Task: estimate the HSE06 hybrid DFT result for tritin octafluoride in P21/c.
Answer: electronic permittivity 2.85, refractive index 1.69, birefringence 0.064, reflectance below the gap 0.066 and electronic polarisability 15.0 Å³ per formula unit

Task: estimate the HSE06 hybrid DFT result for orthorhombic lithium gallium disulfide.
Answer: electronic permittivity 4.42, refractive index 2.10, birefringence 0.039, reflectance below the gap 0.126 and electronic polarisability 10.2 Å³ per formula unit

Task: estimate the HSE06 hybrid DFT result for Pb2YSbO6 in C2/m.
Answer: electronic permittivity 4.99, refractive index 2.23, birefringence 0.034, reflectance below the gap 0.146 and electronic polarisability 19.6 Å³ per formula unit

Task: estimate the HSE06 hybrid DFT result for CaMnF4 in I4/mcm.
Answer: electronic permittivity 2.25, refractive index 1.50, birefringence 0.000, reflectance below the gap 0.040 and electronic polarisability 5.36 Å³ per formula unit

Task: estimate the HSE06 hybrid DFT result for TlFeF3 in Cmmm.
Answer: electronic permittivity 3.13, refractive index 1.77, birefringence 0.022, reflectance below the gap 0.077 and electronic polarisability 7.24 Å³ per formula unit

Task: estimate the r2SCAN meta-GGA result for Cs2LiAsO4 in Cmc21.
Answer: electronic permittivity 2.75, ionic permittivity 5.00, refractive index 1.66, birefringence 0.008, reflectance below the gap 0.061 and electronic polarisability 13.2 Å³ per formula unit

Q: What does HSE06 hybrid DFT give for BaAu2GeSeS3 in P1?
A: The electronic permittivity is 6.07, the refractive index is 2.46, the birefringence is 0.248, the reflectance below the gap is 0.178 and the electronic polarisability is 30.4 Å³ per formula unit.

Q: What does r2SCAN meta-GGA give for lanthanum yttriate in Ibca?
A: The electronic permittivity is 3.90, the ionic permittivity is 12.2, the refractive index is 1.97, the birefringence is 0.011, the reflectance below the gap is 0.107 and the electronic polarisability is 9.75 Å³ per formula unit.

Task: estimate the HSE06 hybrid DFT result for PbZrO4 in I41md.
Answer: electronic permittivity 4.94, refractive index 2.22, birefringence 0.125, reflectance below the gap 0.144 and electronic polarisability 11.0 Å³ per formula unit

Task: estimate the HSE06 hybrid DFT result for BaSrZrS4 in I4mm.
Answer: electronic permittivity 6.07, refractive index 2.46, birefringence 0.101, reflectance below the gap 0.179 and electronic polarisability 28.2 Å³ per formula unit

Task: estimate the r2SCAN meta-GGA result for post-aragonite strontium carbonate in Pmmn.
Answer: electronic permittivity 2.94, ionic permittivity 17.1, refractive index 1.72, birefringence 0.178, reflectance below the gap 0.069 and electronic polarisability 5.46 Å³ per formula unit
As measured, SrCO3 (Pnma) has a refractive index of 1.61 (at 589 nm). As measured, SrCO3 (strontianite, Pnma) has a size of the birefringence of 0.148 (at 589 nm).

Task: estimate the r2SCAN meta-GGA result for TiFeIrAl in F-43m.
Answer: electronic permittivity 28.5, ionic permittivity 16.2, refractive index 5.34, birefringence 0.000, reflectance below the gap 0.468 and electronic polarisability 11.3 Å³ per formula unit

Task: estimate the r2SCAN meta-GGA result for Ba2SrSeO6 in Fm-3m.
Answer: electronic permittivity 3.82, ionic permittivity 13.0, refractive index 1.95, birefringence 0.000, reflectance below the gap 0.104 and electronic polarisability 17.0 Å³ per formula unit

Task: estimate the HSE06 hybrid DFT result for thiospinel CoRh2S4.
Answer: electronic permittivity 12.2, refractive index 3.49, birefringence 0.000, reflectance below the gap 0.308 and electronic polarisability 22.3 Å³ per formula unit

Q: What does r2SCAN meta-GGA give for CaReO4Cl·2H2O in Cmcm (remark: has imaginary modes)?
A: The electronic permittivity is 2.71, the ionic permittivity is 3.50, the refractive index is 1.65, the birefringence is 0.042, the reflectance below the gap is 0.060 and the electronic polarisability is 14.4 Å³ per formula unit.

Q: What does r²SCAN and r²SCAN+rVV10 give for ZnBeTe2 in Pmc21?
A: The electronic permittivity is 7.28, the ionic permittivity is 1.86, the refractive index is 2.70, the birefringence is 0.047, the reflectance below the gap is 0.211 and the electronic polarisability is 16.3 Å³ per formula unit.